A nearest-neighbor Ni(i)–S(Si) pair in diamond cubic silicon (space group Fd-3m) (charge +1, spin 1/2, about C1 symmetry, nucleus: Si with 1 S at 2.32 Å and 3 Si at 2.34 to 2.37 Å, 4.21 Å from the atom with the most spin) was studied in DD-PBE0 on HSE06 geometries (remark: the isotropic part lacks core polarization), where its isotropic part of the ²⁹Si hyperfine tensor equals -6.84 MHz and its ²⁹Si anisotropic hyperfine parameter b (with A∥ = a + 2b) equals -6.19 MHz.
Within hybrid DFT (HSE06), a nearest-neighbor v(Si)–C(Si) pair in 3C-silicon carbide (space group F-43m) (3C polytype, charge -1, spin 3/2, about Cs symmetry, nucleus: Si with 4 C at 1.83 to 1.91 Å, 5.13 Å from the atom with the most spin) (remark: the isotropic part lacks core polarization) is found to have an isotropic part of the ²⁹Si hyperfine tensor of 8.55 MHz and a ²⁹Si anisotropic hyperfine parameter b (with A∥ = a + 2b) of 0.11 MHz.
Mn on Si's site in Si2N2O (space group Cmc21) (charge -2, spin 5/2, about C1 symmetry, nucleus: Si with 1 O at 1.56 Å and 3 N at 1.75 Å, 3.13 Å from the atom with the most spin) was studied in r2SCAN on HSE06 geometries (remark: the isotropic part lacks core polarization), where its isotropic part of the ²⁹Si hyperfine tensor equals -5.55 MHz and its ²⁹Si anisotropic hyperfine parameter b (with A∥ = a + 2b) equals -0.50 MHz.
Within PBEsol on HSE06 geometries, C on N's site next to Mg on Si's site in beta-Si3N4 (space group P63/m) (charge 0, spin 1/2, on the N site with 3 Si at a mean 1.73 Å, about C1 symmetry, nucleus: Si with 4 N at 1.63 to 1.99 Å, 2.9 Å from the atom with the most spin) (remark: the isotropic part lacks core polarization) is found to have an isotropic part of the ²⁹Si hyperfine tensor of -32.0 MHz and a ²⁹Si anisotropic hyperfine parameter b (with A∥ = a + 2b) of -4.19 MHz.
Within hybrid DFT (HSE06), a nearest-neighbor P(Si)–P(Si) pair in hafnium silicate (HfSiO4) (space group I41/amd) (charge +1, spin 1/2, about C1 symmetry, nucleus: Si with 4 O at 1.62 to 1.63 Å, 5.51 Å from the atom with the most spin) (remark: this charge is never the stable one; the isotropic part lacks core polarization) is found to have an isotropic part of the ²⁹Si hyperfine tensor of -1.77 MHz and a ²⁹Si anisotropic hyperfine parameter b (with A∥ = a + 2b) of -0.21 MHz.
A nearest-neighbor v(Si)–Sn(Ge) pair in zinc-blende Si0.5Ge0.5 (space group F-43m) (an ordered alloy, charge 0, spin 1, about C3v symmetry, nucleus: Si with 3 Ge at 2.39 to 2.44 Å and 1 Sn at 2.70 Å, 4.31 Å from the atom with the most spin, mean of 3 alike) was studied in DD-PBE0 on HSE06 geometries (remark: the ground state is unsure; probably depends on the cell's size; the isotropic part lacks core polarization), where its isotropic part of the ²⁹Si hyperfine tensor equals -21.2 MHz and its ²⁹Si anisotropic hyperfine parameter b (with A∥ = a + 2b) equals -3.82 MHz.
Within DD-PBE0 on HSE06 geometries, a nearest-neighbor Ga(Si)–Al(Si) pair in quartz (silica) (space group P3221) (charge -1, spin 1/2, about C1 symmetry, nucleus: Si with 4 O at 1.58 to 1.62 Å, 3.91 Å from the atom with the most spin) (remark: the isotropic part lacks core polarization) is found to have an isotropic part of the ²⁹Si hyperfine tensor of 0.60 MHz and a ²⁹Si anisotropic hyperfine parameter b (with A∥ = a + 2b) of -0.28 MHz.
Si(Al) in theta-aluminum oxide (space group C2/m) (charge 0, spin 1/2, on the Al site with 4 O at a mean 1.77 Å, about C1 symmetry, nucleus: Si with 4 O at 1.69 to 1.75 Å, part of the defect and with the most spin) was studied in PBEsol on HSE06 geometries (remark: this charge is never the stable one; the isotropic part lacks core polarization), where its isotropic part of the ²⁹Si hyperfine tensor equals -604 MHz and its ²⁹Si anisotropic hyperfine parameter b (with A∥ = a + 2b) equals -29.4 MHz.
Within PBEsol on HSE06 geometries, a nearest-neighbor H(i)–v(O) pair in zirconium silicate (ZrSiO4) (space group I41/amd) (charge 0, spin 1/2, about Cs symmetry, nucleus: Si with 1 H at 1.47 Å and 3 O at 1.61 to 1.62 Å, 3.2 Å from the atom with the most spin) (remark: this charge is never the stable one; the isotropic part lacks core polarization) is found to have an isotropic part of the ²⁹Si hyperfine tensor of -248 MHz and a ²⁹Si anisotropic hyperfine parameter b (with A∥ = a + 2b) of -6.09 MHz.